Relaxed structures from a DFT study of the aqueous cleavage of the Si-N bond of SiF3-NHSiH3 (a cluster model of silicon nitride) by water; 6 further explicit waters

They can include metastable forms and fragments. Learned potentials proposed many of the starting structures.

The reactants' complex (3 F, 18 H, 1 N, 7 O and 2 Si atoms, singlet), relaxed in B3LYP-D4 in a continuum of water:
31
pbc="F F F"
F -1.771 2.362 1.807
Si -0.878 1.338 2.642
F -1.243 1.669 4.159
F 0.629 1.792 2.413
N -1.109 -0.265 2.253
Si -2.302 -1.393 2.865
O 0.546 1.778 -3.735
O 1.042 -1.517 0.847
O 0.089 2.087 -1.054
O -1.764 0.023 -0.842
O 2.011 -0.419 -2.842
O 2.358 0.62 -0.258
O 0.064 -1.883 -1.668
H 2.001 -0.139 0.265
H -3.384 -0.592 3.482
H -2.832 -2.199 1.741
H -1.707 -2.303 3.873
H 1.078 2.516 -4.068
H 0.362 1.998 -2.785
H 0.689 -1.82 -0.026
H 1.503 -2.278 1.231
H 3.126 0.948 0.233
H -0.131 -2.713 -2.129
H -1.794 -0.111 0.121
H -1.189 -0.707 -1.17
H 2.306 -0.041 -1.984
H 1.542 0.332 -3.277
H -0.606 1.394 -0.956
H 0.903 1.658 -0.709
H -0.304 -0.719 1.771
H 0.764 -1.417 -2.201

The products' complex (3 F, 18 H, 1 N, 7 O and 2 Si atoms, singlet), relaxed in B3LYP-D4 in a continuum of water:
31
pbc="F F F"
F -0.536 0.619 2.834
Si 1.024 0.011 2.418
F 1.216 1.348 1.454
F 2.59 -0.49 1.975
N 1.086 0.776 -1.375
Si 2.048 1.496 -2.741
O -2.533 1.146 1.098
O -1.704 0.955 -1.499
O 0.383 -1.342 1.701
O 1.439 0.106 4.028
O -1.585 -1.855 -1.593
O -2.273 -1.678 1.116
O 1.113 -1.978 -0.814
H 1.22 -0.261 -1.277
H 3.464 1.207 -2.447
H 1.574 0.822 -3.964
H 1.752 2.94 -2.738
H -2.163 1.578 -2.083
H -3.185 1.781 1.43
H -2.048 1.122 -0.586
H 0.049 0.918 -1.484
H -0.602 -1.416 1.619
H 1.325 1.175 -0.452
H 2.35 -0.166 4.207
H -1.808 1.124 1.76
H -0.626 -2 -1.443
H -1.669 -0.882 -1.697
H -2.598 -0.755 1.141
H -2.1 -1.837 0.158
H 0.956 -1.857 0.158
H 1.843 -2.609 -0.905

An intermediate (3 F, 18 H, 1 N, 7 O and 2 Si atoms, singlet), relaxed in B3LYP-D4 in a continuum of water:
31
pbc="F F F"
F -2.911 0.721 -0.322
Si -1.635 0.997 0.735
F -1.231 2.349 -0.088
F -2.66 1.186 1.991
N -0.185 1.456 1.957
Si -0.013 0.553 3.514
O -1.278 -2.006 -1.702
O -1.594 0.456 -2.946
O -0.91 -0.449 0.476
O 1.443 -2.11 -1.783
O 1.689 -1.367 0.837
O 2.07 1.301 0.134
O 1.169 0.643 -2.356
H -0.284 2.455 2.179
H -0.493 -0.826 3.318
H -0.832 1.274 4.509
H 1.417 0.573 3.887
H -1.763 -2.844 -1.741
H -1.574 -0.48 -2.642
H -2.172 0.885 -2.293
H 0.203 0.707 -2.537
H 2.086 -0.483 0.681
H -1.224 -1.023 -0.268
H 2.045 -2.793 -2.113
H -0.319 -2.226 -1.802
H 1.666 -1.971 -0.827
H 0.729 -1.159 0.815
H 2.803 1.93 0.071
H 1.74 1.163 -0.793
H 0.689 1.409 1.392
H 1.331 -0.322 -2.282

An intermediate (3 F, 18 H, 1 N, 7 O and 2 Si atoms, singlet), relaxed in B3LYP-D4 in a continuum of water:
31
pbc="F F F"
F 0.962 -0.47 -3.332
Si 0.447 -0.385 -1.772
F -1.109 0.071 -2.327
F 2.029 -0.851 -1.266
N -0.244 -1.776 -0.986
Si -1.804 -2.454 -1.369
O 0.654 1.092 -1.012
O 4.087 -0.011 0.28
O -1.4 2.749 -0.569
O 2.233 1.705 0.856
O 0.914 0.895 2.886
O -2.885 0.974 0.888
O -0.866 -0.754 1.664
H 0.439 -2.454 -0.648
H -1.869 -3.775 -0.691
H -2.017 -2.673 -2.822
H -2.911 -1.614 -0.854
H -0.584 -1.123 0.79
H -0.136 1.696 -0.957
H 4.305 -0.644 0.981
H 3.031 1.085 0.745
H -2.004 2.145 -0.066
H -1.905 3.017 -1.352
H 1.598 1.465 0.065
H 1.729 1.414 1.708
H 0.246 0.284 2.479
H 0.398 1.605 3.299
H -3.456 0.457 0.298
H -2.206 0.329 1.199
H 3.458 -0.48 -0.311
H -1.136 -1.52 2.195

An intermediate (3 F, 18 H, 1 N, 7 O and 2 Si atoms, singlet), relaxed in B3LYP-D4 in a continuum of water:
31
pbc="F F F"
F 1.087 -2.415 0.805
Si 1.339 -0.779 1.158
F 2.371 -1.182 2.361
F 1.476 0.863 1.606
N 1.88 -0.47 -0.45
Si 2.343 -1.675 -1.622
O -2.013 -2.426 0.996
O -0.316 -0.691 1.622
O -2.41 -1.668 -1.531
O -0.683 0.404 -1.788
O -1.259 2.686 -0.299
O -1.663 1.393 2.03
O 1.348 3.222 0.193
H 2.271 0.458 -0.614
H 2.952 -0.943 -2.761
H 1.167 -2.428 -2.119
H 3.337 -2.647 -1.102
H -2.216 -2.196 0.043
H -2.84 -2.287 1.483
H -1.008 -1.446 1.392
H -0.816 0.203 1.82
H -2.13 -2.328 -2.184
H -1.781 -0.906 -1.646
H 0.149 0.145 -1.341
H -0.97 1.219 -1.317
H -0.328 3.016 -0.194
H -1.789 3.442 -0.595
H -1.329 1.946 2.753
H -1.582 1.947 1.208
H 1.492 2.385 0.68
H 1.922 3.159 -0.587
